Calculated properties

When a BaTiO3-based perovskite alloy with 1 Na on the Ba sublattice and 1 Ta on the Ti sublattice per 8 formula units (one quasi-random cell, stress-free, space group Cm) is calculated with r2SCAN+rVV10 (remark: not checked against measurements), the ⟨Ta–X⟩ bond length is 1.991 Å, the min. Ta bond length is 1.945 Å, the effective coordination number of Ta is 6, the max. Ta displacement from ideal site is 0.08 Å and the max. O displacement from ideal site is 0.05 Å.

When Fe on Ga's site next to Li on Ga's site in wurtzite GaN (space group P63mc) (charge -2, spin 5/2, about Cs symmetry, nucleus: Ga with 4 N at 1.88 to 1.98 Å, 3.15 Å from the atom with the most spin, mean of 2 alike) is calculated with DD-PBE0 on HSE06 geometries (remark: the isotropic part lacks core polarization), the isotropic hf interaction constant a of ⁶⁹Ga is 6.47 MHz and the axial hyperfine coupling constant b of ⁶⁹Ga (with A∥ = a + 2b) is 0.88 MHz.

When the reaction O-H* + BF3 → O-BF2* + HF (first ligand exchange) on (101) surface of α-cristobalite SiO2 with 4.9 Q³ silanols per nm² (1.63 nm² cell) is calculated with transition-state theory on rev-vdW-DF2//r2SCAN+rVV10 (remark: r2SCAN+rVV10 missed its lab check on barriers), the common logarithm of the rate coefficient in s⁻¹ for reaction from the adsorbed state at T = 300 °C is 7.3 and the common logarithm of the rate coefficient in s⁻¹ for reaction from the adsorbed state at T = 400 °C is 7.9.

We ran r2SCAN+rVV10//rev-vdW-DF2 on the reaction Si3H8* → SiH3SiH2* + SiH3* on Si-terminated C54-TiSi2(111) precovered with 3.9 (Cp) per nm² (1.82 nm² cell) (remark: the same calculation in rev-vdW-DF2 missed its lab check on clean surfaces' barriers; it may split as it lands; the layer has a lower arrangement that the search missed; the saddle has no imaginary mode on a rigid slab; the layer rearranges into a higher form than its reference, and a lower one may exist; DFT didn't follow the whole path) and found that its reaction barrier measured from the adsorbed reactant is 2.52 eV.

When gaseous LaMe2(OH) (name: hydroxodimethyllanthanum) is calculated with binary-encounter-Bethe (BEB) theory on G0W0 levels//ωB97X-D3(BJ) (remark: not checked against measurements), the maximum total electron-impact ionization cross section is 16.2 Å² and the E(σ_max) for electron-impact ionization is 68 eV.

When the reaction N2H4 → NHNH2* + H* (dissociative adsorption) on (110) face of tungsten with 0.5 monolayer of atomic oxygen in a (2×1) superstructure on threefold-coordinated hollow sites (1.13 nm² cell) is calculated with r2SCAN+rVV10, the change in activation energy on including ZPE, with the adsorbed state as the initial state is -0.15 eV, the ZPE correction to the transition state energy, referenced to the separated reactants is -0.05 eV, the ΔE_ZPE of adsorption, prior to reaction is 0.11 eV and the ΔE_ZPE of the product state, referenced to the separated reactants is 0.04 eV.

We ran ωB97X-D3(BJ) on the transition state of the gas-phase abstraction Ru(cymene)(chd) + CH3 → Ru(cyclo[C(C(CH3)2)CHCHC(CH3)CHCH])(chd) + CH4 (doublet path; chd: 1,3-cyclohexadiene, cymene: p-cymene) and found that its imaginary frequency magnitude is 1588 cm^-1, its sum of Hirshfeld charges on the atoms of the first reactant is 0.02 e and its net spin population on the first reactant fragment is 0.46.

We ran r2SCAN+rVV10 on wurtzite GaN with Zn on 16.7% of the cation sites and Hf on 16.7% of the cation sites ((0001) film at 0% biaxial strain, one quasi-random Ga32Zn8Hf8N48 cell, uniform polarization reversal through the layered hexagonal structure) (remark: not checked against measurements) and found that its switching barrier E_b is 373.6 meV per formula unit, its energy offset of the reversed-polarization state from the starting state, without dopant migration is -3.9 meV per formula unit and its ½ΔP on switching, c-axis component is 123.2 μC/cm2.